{"formula": "Y3Sc4InN8", "sg": "Pm", "case": "at 1.5 GPa", "xc": "hybrid DFT (HSE06)", "theoretical E_g^dir [eV]": 1.490}
{"formula": "VReS3Te", "sg": "P3m1", "xc": "DFT (LDA)", "average DOS within approximately ±0.2 eV of the Fermi level [states/eV per atom]": 0.888, "spin polarisation in the vicinity of the Fermi level [%]": -13.75, "maximum site-projected spin moment [μB]": 0.328}
{"formula": "cubic calcium ruthenium trioxide", "case": "same cell size and shape as SrRuO3", "xc": "DFT-PBE", "remark": "doubtful", "total magnetic moment per atom [Bohr magnetons per atom]": 0.42}
{"formula": "MgHgHF3", "sg": "Cmcm", "xc": "SevenNet-0 (machine-learned potential)", "ΔE_f [eV/atom]": -1.77}